Computed values

According to r2SCAN+rVV10, the reaction SiH2(g) → SiH2* (addition to dangling bonds; one Si atom bonds to the bare site) at a bare Si atom on otherwise H-covered 4H-SiC(11-20) (a neighbouring C bears H, 1.07 nm² cell) (remark: this method missed its lab check on barriers; no saddle was found) has an activation energy from the start of the reaction path of 0.00 eV. At the PBE0-D3(BJ)//ωB97X-D3(BJ) level, dissociative electron ionisation of isolated CF₃CH₂CHF₂ (products: CHF₂CH₂, CF₃⁺, 2 e⁻) (parent molecule: 1,1,1,3,3-pentafluoropropane) shows a reaction threshold energy from thermochemistry at 0 K of 13.14 eV. At the PBEsol ΔSCF on HSE06 geometries level, an added Sn atom (bonded to 5 O at 1.97 to 2.11 Å; 1.0 Å into the amorphous InGaZnO4 from the interface) at Sn on Ga's site with added H (charge +2; 0.5 Å into the amorphous InGaZnO4 from the interface) in a stack of amorphous Al₂O₃ film on amorphous InGaZnO₄ (remark: atoms' shifts narrowly missed their lab check; one small model of the interface; includes a wider rearrangement of the stack; atoms move off their sites) shows a Sn 3d5/2 BE vs. amorphous InGaZnO₄ VBM (calibrated to one measured line) of 485.54 eV. According to PBE0-D3(BJ)//ωB97X-D3(BJ), electron-impact polar dissociation of CrBr gas to Br⁻ + Cr⁺ (remark: not checked against measurements) has a reaction threshold energy from thermochemistry at 0 K of 7.02 eV. At the CCSD(T)//ωB97X-D3(BJ) level, the abstraction reaction NbI₅ + SiH₃ → NbI₄ + SiH₃I in the gas phase (remark: the same calculation in ωB97M-V missed its lab check on transition metals' reaction enthalpies) shows an enthalpy change from reactants to products at 298 K of -177.2 kJ mol⁻¹. According to r2SCAN, the Σ37 (743)[-111] symmetric tilt grain boundary in CsCl-type RuAl (remark: may depend on the cell's size) has a distance from the centre of the largest interstitial void to the nearest atomic nucleus of 1.92 Å. According to r2SCAN+rVV10, ZB GaN containing 8.33% magnesium and 8.33% zirconium (cation basis) (no applied stress, one SQS realization with cell contents Ga₄₀Mg₄Zr₄N₄₈) has an effective coordination number of N of 4.0 and a mean bond length at N sites of 1.966 Å. According to LC-ωPBE-D3(BJ)/SMD//B3LYP-D4 with no outer waters, the aqueous conversion of [Ca(C3H2O4)(H2O)7] (square antiprismatic, singlet, ligand bound by 1 carboxyl O) to [Ca(C3H2O4)(H2O)5] (pentagonal bipyramidal, singlet, ligand bound by 2 carboxyl O) (balanced by liquid water; ligand, in any protonation state: malonate) (remark: not checked against measurements) has a standard-state Gibbs free energy change (25 °C) of -15.6 kJ mol⁻¹. According to HSE06, a hydrogen–titanium defect pair (Hᵢ–Ti_Al) in w-aluminium nitride (most favourable atomic arrangement for each defect charge) (remark: not checked against measurements) has a (0/-1) charge transition level above the VBM at -1.5% hydrostatic volume change of 4.199 eV, a (0/-1) charge transition level above the VBM at +1.5% hydrostatic volume change of 4.082 eV, a (0/-1) charge transition level above the VBM at -2% biaxial strain in the (001) plane of 4.457 eV, a (0/-1) charge transition level above the VBM at +2% biaxial strain in the (001) plane of 3.804 eV, a CTL (0/-1) from the valence band edge at -1% strain, [100] uniaxial loading, most favourable orientation of 4.211 eV and a CTL (0/-1) from the valence band edge at +1% strain, [100] uniaxial loading, most favourable orientation of 4.082 eV. According to rev-vdW-DF2, the reaction acac* + H2O* → Hacac* + OH* on Co(0001) (Hacac: acetylacetone (enol), acac: acetylacetonate) (remark: this method missed its lab check) has an activation energy relative to the separately adsorbed reactants of 0.30 eV. According to DD-RSH-CAM, a tantalum-for-germanium substitution in rutile germanium(IV) oxide (remark: this method missed its lab check on levels) has a ZPL for capture of a valence-band hole (initial charge state 0) of 4.55 eV, a Franck-Condon shift dFC for capture of a hole by a center of charge 0 of 0.88 eV, a mean phonon energy ħω for hole capture at q = 0 of 91 meV, a Huang–Rhys factor (lower bound) for hole capture in the 0 charge state of 9.7, a crossing-point barrier for nonradiative multiphonon hole capture by the center in charge state 0 of 3.85 eV and a peak photon energy emitted if hole capture by the 0 charge state is radiative of 3.67 eV. At the RPBE//rev-vdW-DF2 level, atomic O adlayer on Ni(111) (lateral cell area: 0.85 nm²) (remark: not checked against measurements) shows an integral formation energy per adsorbate at 15.3 nm⁻², referred to gaseous O₂ of -0.92 eV and an integral formation energy per adsorbate at 16.5 nm⁻², referred to gaseous O₂ of -0.73 eV. At the r2SCAN+rVV10 level, monoclinic (P21/c) Hf0.5Zr0.5O2 with Ga on 6.25% of the cation sites and compensating vacancies on 1.56% of the O sites (clamped to the polar phase's (001) plane at 0% biaxial strain, in its own lowest orientation, one quasi-random Hf15Zr15Ga2O63 cell) shows an effective coordination number of O of 3.4 and a mean bond length at O sites of 2.120 Å. According to optB86b-vdW, a parallel bilayer of MoS2 midway between AbA BcB and AbA CaC stacking (at +2% biaxial strain, sites lettered from the bottom, anions in capitals) (remark: not checked against measurements; sensitive to the choice of valence shells) has an energy relative to AbA BcB stacking of 16.75 meV per unit cell and a perpendicular distance between facing atomic planes of neighbouring layers of 3.125 Å. At the r2SCAN level, a germanium-for-nitrogen substitution in β-trisilicon tetranitride (3-coordinate N site, mean N–Si bond length 1.74 Å, spin-only moments 1 μB (charge 0) and 0 μB (charge -1), charge 0 in a higher-lying local minimum) (remark: one charge is never the lowest (negative U); it has rearranged away from the named sites; one vibration describes it poorly; such barriers missed their lab check, and real ones can be far lower) shows a classical barrier to electron trapping by the defect in charge state 0, from configuration-coordinate curves of 1.28 eV and a non-radiative electron-capture barrier by Marcus theory, starting from charge state 0 of 0.89 eV. According to r2SCAN+rVV10, CH₂ on clean Cu(111) (molecular adsorption, coverage 1.14 nm⁻²) (remark: this method missed its lab check) has an adsorption energy, negative when adsorption is favourable of -3.24 eV. At the r2SCAN+rVV10 level, hydroxylated rutile SnO2(110), with 4.7 terminal OH and 4.7 bridging OH per nm², after adsorbing 6.2 HCl per nm² (A = 1.29 nm² per surface cell) (remark: from a provisional projection; sensitive to the slab's thickness) shows a ⟨ICOHP⟩ of intact Sn–O back bonds, before modification, surface Sn sites taking up 1 added Cl of -4.54 eV and an ICOHP_avg,after of retained Sn–O back bonds for surface Sn coordinated by 1 added Cl of -4.50 eV. According to RPBE//rev-vdW-DF2, (CH₃)₂NNH₂(a) → CH₃N(CH₂)NH₂(a) + H(a) on the Rh(111) facet has an activation energy (Ea) relative to the adsorbed reactant state of 0.85 eV and a transition-state energy referenced to the vapour-phase reactant of 0.49 eV. According to r2SCAN, the oxygen interstitial in rhodium monosilicide [No. 62] (energetically preferred site, O with 3 Si and 1 Rh neighbors) (remark: rough, from a coarse k-mesh) has a relaxation volume of 9.8 Å^3. According to r2SCAN-D4/SMD//B3LYP-D4 with no outer waters, the reaction of [Mn(H₂O)₆]²⁺ with HO₂⁻ in water to give [Mn(HO₂)(H₂O)₅]⁺ and H₂O (ligand, in any protonation state: peroxide) (remark: the same calculation in ωB97M-V/SMD missed its lab check; the method's mean absolute error on like measurements is 8.8 log units) has a lg K for complex formation at 25 °C of 10.8. According to PBEsol on HSE06 geometries, a vacancy–aluminum defect pair (v_Zn–Al_Zn) in wurtzite zinc monoxide [No. 186] (charge 0, spin 1/2, about C1 symmetry, nucleus: Al with 4 O at 1.73 to 1.80 Å, part of the defect, 5.26 Å from the atom with the most spin) (remark: the isotropic part lacks core polarization) has a ²⁷Al isotropic hyperfine coupling constant of -0.33 MHz and an axial part b of the aluminum-27 hyperfine interaction (A∥ = A_iso + 2b) of 0.08 MHz. According to ωB97X-D3(BJ), gaseous CoH(NH2)Cp(CO) has a net dipole moment of 2.17 D. At the r2SCAN level, a Ga atom (bonded to 4 O; 3.39 Å from the defect) at an O vacancy (charge +2; the missing O was bonded to 1 Ga and 2 Zn; nearest metals Zn at 1.9 Å, Ga at 2.1 Å, Zn at 2.6 Å, Zn at 2.8 Å and Zn at 3.3 Å) in amorphous InGaZnO4 (remark: not checked against measurements; a learned potential made the glass; without the cell's charged background, about 0.2 eV higher per unit of positive charge; with the core hole its sign may differ) shows an initial-state Ga 1s core-level shift (CLS) from the mean Ga binding energy in the defect-free film of 0.37 eV and a defect-induced initial-state shift in the Ga 1s binding energy of the same atom of 0.55 eV. At the LDA level, tetragonal ZrO₂ (P42/nmc) in which yttrium takes 12.5% of the metal sites by successively filling neighboring metal planes normal to the polar phase's c axis and is compensated by vacancies at 3.12% of the oxygen positions (Zr₂₈Y₄O₆₂ supercell, zero stress) shows a shortest pseudocubic lattice parameter of 5.078 Å, an intermediate-length cell edge in the pseudocubic setting of 5.078 Å and a longest cell edge in the pseudocubic setting of 5.088 Å. At the r2SCAN+rVV10 level, Ce-doped t-HfO₂ (P42/nmc) at 6.25% of cation sites, with dopants filling successive neighbouring cation planes perpendicular to the polar-phase b axis (Hf₃₀Ce₂O₆₄ supercell, zero stress) shows an effective coordination number of Ce of 7.7, a mean bond length at Ce sites of 2.289 Å, an effective coordination number of Hf of 6.6, a mean bond length at Hf sites of 2.141 Å, an effective coordination number of O of 3.3 and a mean bond length at O sites of 2.150 Å. At the optB86b-vdW level, a PtSe₂ bilayer with antiparallel layers shifting laterally from AbC AcB to AbC BaC stacking order (biaxially strained by +2%, stacking written from the bottom layer up, anion sites capitalized) (remark: not checked against measurements; sensitive to the choice of valence shells) shows a formation energy of a shear domain wall within the FK model of 0.967 eV/nm, a γDW (tensile, Frenkel-Kontorova) of 1.556 eV/nm and a tensile domain wall width (Frenkel-Kontorova model) of 4.37 nm. At the DD-PBE0 on HSE06 geometries level, the iron interstitial in low quartz (silicon(IV) oxide) (charge +2, spin 2, about C1 symmetry, nucleus: Si with 4 O at 1.58 to 1.67 Å, 2.85 Å from the atom with the most spin, mean of 2 alike) (remark: the isotropic part lacks core polarization) shows an isotropic part of the ²⁹Si hyperfine tensor of -0.51 MHz and a ²⁹Si anisotropic HFCC A_aniso (A∥ = A_iso + 2A_aniso) of -0.67 MHz. At the r2SCAN+rVV10//rev-vdW-DF2 level, the reaction CCHCC* → CHC* + C2* on Al/Ir-terminated IrAl(110) (remark: not checked against measurements) shows a reaction energy E_rxn, non-interacting separate adsorbates of -0.38 eV. According to harmonic transition-state theory on RPBE//rev-vdW-DF2, CHNH(a) → CNH(a) + H(a) on the Mo(321) facet has a log10 k_fwd (s⁻¹) at 200 °C of 8.2, a log10 k_fwd (s⁻¹) at 300 °C of 9.1, a log10 k_fwd (s⁻¹) at 400 °C of 9.8 and a log10 of the reverse rate coefficient in s⁻¹ per surface site at 300 °C, for unit coverages of the reacting species of 4.5. At the r2SCAN on HSE06 geometries level, a manganese-for-gallium substitution in monoclinic gallium sesquioxide (charge 0, spin 2, on the Ga site with 6 O at a mean 2.00 Å, about C1 symmetry, nucleus: Ga with 4 O at 1.81 to 1.87 Å, 3.35 Å from the atom with the most spin) (remark: the isotropic part lacks core polarization; in a test radical the isotropic part was over 25% off the all-electron value) shows an A_iso(⁶⁹Ga) of 10.1 MHz and a Ga-69 dipolar hyperfine constant A_dip (A∥ = A_iso + 2A_dip) of 0.57 MHz. According to harmonic transition-state theory on RPBE//rev-vdW-DF2, the reaction Ti(N(CH3)2)(NH)* → Ti(HN(CH3)2)N* on N/Ti-terminated TiN(100) has a log10 k_fwd (s⁻¹) at 200 °C of -2.7, a log10 k_fwd (s⁻¹) at 300 °C of 0.1, a log10 k_fwd (s⁻¹) at 400 °C of 2.1 and a log10 of the reverse rate constant in s⁻¹ at 300 °C of 6.8. According to ωB97M-V//ωB97X-D3(BJ), removal of one neutral chlorine atom from MoCl₃I⁺ in vacuum to leave MoCl₂I⁺ (remark: not checked against measurements) has a D(0 K) of 3.48 eV.